PBE predicts that the (001) surface of Mn2Ru3 in Immm (13.3 Å film) (remark: not the ground state) has a mean NN distance of 2.568 angstrom, a slab thickness d between the centres of the outermost atoms of 11.69 angstrom and a minimum distance between any two atoms of 2.526 angstrom.
PBE gives TaAs(100) in I4₁md (5.1 Å film) (remark: doubtful: it includes the strain energy of another functional's geometry) an E_surf of 2.3 J m-2.
HSE06 gives a two-dimensional (2D) nanosheet of Sc₂BiSbSe₄Te₂ in Cm (1 layer) a calculated direct gap Eg,dir of 1.922 eV.
SevenNet-l3i5 (machine-learned potential) predicts that Ni2Al5 in P63/mmc has a ΔHf of -0.5 eV/atom.